Computed values

With rev-vdW-DF2//r2SCAN+rVV10, we obtain for the reaction RuO4 → Ru* + O* + O* + O* + O* (in which further bonds part too) on bare C54-TiSi2(001) (1.57 nm² cell) (remark: r2SCAN+rVV10 missed its lab check on barriers; a higher saddle may lie on the way; a lower path may exist; other bonds change too; the slab has a lower form) an apparent barrier (transition state vs. separated reactants) of -9.94 eV and a max ΔE‡ from a minimum on the path of 0.04 eV.

Calculations on an In atom (with a share of the trapped electrons; neighbours O at 2.10, 2.16 and 2.35 Å; nearest metal Zn at 2.76 Å; 2.58 Å from the defect) at interstitial H (charge -1; as a hydroxyl; nearest metals Ga at 2.4 Å, Zn at 2.5 Å, Zn at 2.5 Å, In at 2.6 Å and Ga at 2.8 Å) in amorphous oxide with a metal composition of In:Ga:Zn = 1:2:1 with LAK on r2SCAN geometries (remark: such values missed their lab check, which had only other elements; a learned potential made the glass; metals trap two of the electrons, and in HSE06 such forms are almost never as stable as charge +1) yield a ¹¹⁵In NQCC (C_Q) of 411 MHz and an electric-field-gradient (EFG) asymmetry η of 0.84.